Computed values

Calculations on P6 Pd5 Sr4 Zn1 (Immm) with r²SCAN yield an unscreened plasma frequency of 2.93 eV, an RMS Fermi velocity of 4.89 ×10⁵ m/s, a ρλ of 29.7 ×10⁻¹⁶ Ω m², a lowest free-carrier plasma energy of 2.25 eV, a largest intraband plasma frequency of 3.43 eV and a ρλ product along the best axis of 22.3 ×10⁻¹⁶ Ω m².
With r²SCAN, we obtain for La1 Nb1 Si3 (P6_3/mmc) an unscreened plasma frequency of 3.08 eV, an RMS Fermi velocity of 3.51 ×10⁵ m/s, a ρλ of 21.3 ×10⁻¹⁶ Ω m², a lowest free-carrier plasma energy of 2.87 eV, a largest intraband plasma frequency of 3.46 eV and a ρλ product along the best axis of 17.9 ×10⁻¹⁶ Ω m².
With r²SCAN, we obtain for C2 Fe1 Tb1 (Amm2) an unscreened plasma frequency of 0.29 eV, an RMS Fermi velocity of 1.47 ×10⁵ m/s, a ρλ of 949 ×10⁻¹⁶ Ω m², a lowest free-carrier plasma energy of 0.18 eV, a largest intraband plasma frequency of 0.35 eV and a ρλ product along the best axis of 726 ×10⁻¹⁶ Ω m².
Calculations on Sc6AgZn5 (Cmmm) with r²SCAN yield an unscreened plasma frequency of 3.91 eV, an RMS Fermi velocity of 3.89 ×10⁵ m/s, a ρλ of 13.1 ×10⁻¹⁶ Ω m², a lowest free-carrier plasma energy of 3.54 eV, a largest intraband plasma frequency of 4.23 eV and a ρλ product along the best axis of 11.2 ×10⁻¹⁶ Ω m².
With r²SCAN, we obtain for Hf1 Pd1 Pt1 Zn1 (I-4m2) an unscreened plasma frequency of 2.30 eV, an RMS Fermi velocity of 3.84 ×10⁵ m/s, a ρλ of 41.2 ×10⁻¹⁶ Ω m², a lowest free-carrier plasma energy of 1.12 eV, a largest intraband plasma frequency of 2.70 eV and a ρλ product along the best axis of 31.0 ×10⁻¹⁶ Ω m².
Calculations on In1 Sn3 Ti12 (Pmmm) with r²SCAN yield an unscreened plasma frequency of 2.36 eV, an RMS Fermi velocity of 2.62 ×10⁵ m/s, a ρλ of 24.3 ×10⁻¹⁶ Ω m², a lowest free-carrier plasma energy of 2.32 eV, a largest intraband plasma frequency of 2.39 eV and a ρλ product along the best axis of 23.3 ×10⁻¹⁶ Ω m².
With r²SCAN, we obtain for Cu1 Mg8 Zn2 (C2/m) an unscreened plasma frequency of 6.33 eV, an RMS Fermi velocity of 9.82 ×10⁵ m/s, a ρλ of 12.6 ×10⁻¹⁶ Ω m², a lowest free-carrier plasma energy of 6.12 eV, a largest intraband plasma frequency of 6.48 eV and a ρλ product along the best axis of 12.0 ×10⁻¹⁶ Ω m².
With r²SCAN, we obtain for La12 Ni6 Te1 (Im-3) an unscreened plasma frequency of 1.61 eV, an RMS Fermi velocity of 1.46 ×10⁵ m/s and a ρλ of 31.0 ×10⁻¹⁶ Ω m².
Calculations on Ca1 Cu2 Y1 (Amm2) with r²SCAN yield an unscreened plasma frequency of 3.80 eV, an RMS Fermi velocity of 4.58 ×10⁵ m/s, a ρλ of 17.0 ×10⁻¹⁶ Ω m², a lowest free-carrier plasma energy of 3.06 eV, a largest intraband plasma frequency of 4.37 eV and a ρλ product along the best axis of 13.3 ×10⁻¹⁶ Ω m².
With r²SCAN, we obtain for Al1 Ba3 O5 (I4/mcm) an unscreened plasma frequency of 1.43 eV, an RMS Fermi velocity of 1.57 ×10⁵ m/s, a ρλ of 42.0 ×10⁻¹⁶ Ω m², a lowest free-carrier plasma energy of 0.89 eV, a largest intraband plasma frequency of 1.63 eV and a ρλ product along the best axis of 34.2 ×10⁻¹⁶ Ω m².
Calculations on Mo1 Rh9 V2 (R3m) with r²SCAN yield an unscreened plasma frequency of 4.35 eV, an RMS Fermi velocity of 4.11 ×10⁵ m/s, a ρλ of 11.7 ×10⁻¹⁶ Ω m², a lowest free-carrier plasma energy of 3.66 eV, a largest intraband plasma frequency of 4.66 eV and a ρλ product along the best axis of 10.9 ×10⁻¹⁶ Ω m².
With r²SCAN, we obtain for Pt4 Ta1 Zr1 (C2/m) an unscreened plasma frequency of 4.62 eV, an RMS Fermi velocity of 7.07 ×10⁵ m/s, a ρλ of 17.0 ×10⁻¹⁶ Ω m², a lowest free-carrier plasma energy of 4.00 eV, a largest intraband plasma frequency of 4.95 eV and a ρλ product along the best axis of 14.7 ×10⁻¹⁶ Ω m².
With r2SCAN+U, we obtain for Mn2OF3 (Amm2) an unscreened plasma frequency of 0.84 eV, an RMS Fermi velocity of 1.67 ×10⁵ m/s, a ρλ of 133 ×10⁻¹⁶ Ω m², a lowest free-carrier plasma energy of 0.47 eV, a largest intraband plasma frequency of 1.28 eV and a ρλ product along the best axis of 68.7 ×10⁻¹⁶ Ω m².
Calculations on Ga1 N1 Sb1 Sc4 (Cmcm) with r²SCAN yield an unscreened plasma frequency of 1.72 eV, an RMS Fermi velocity of 2.02 ×10⁵ m/s, a ρλ of 35.4 ×10⁻¹⁶ Ω m², a lowest free-carrier plasma energy of 1.62 eV, a largest intraband plasma frequency of 1.83 eV and a ρλ product along the best axis of 30.1 ×10⁻¹⁶ Ω m².
With r²SCAN, we obtain for Zr5Ge3 (P63/mcm) an unscreened plasma frequency of 2.79 eV, an RMS Fermi velocity of 3.77 ×10⁵ m/s, a ρλ of 25.3 ×10⁻¹⁶ Ω m², a lowest free-carrier plasma energy of 2.43 eV, a largest intraband plasma frequency of 3.39 eV and a ρλ product along the best axis of 18.2 ×10⁻¹⁶ Ω m².
Calculations on CrCo3As4 (Pm) with r²SCAN yield an unscreened plasma frequency of 2.60 eV, an RMS Fermi velocity of 3.18 ×10⁵ m/s, a ρλ of 24.2 ×10⁻¹⁶ Ω m², a lowest free-carrier plasma energy of 1.23 eV, a largest intraband plasma frequency of 4.01 eV and a ρλ product along the best axis of 10.3 ×10⁻¹⁶ Ω m².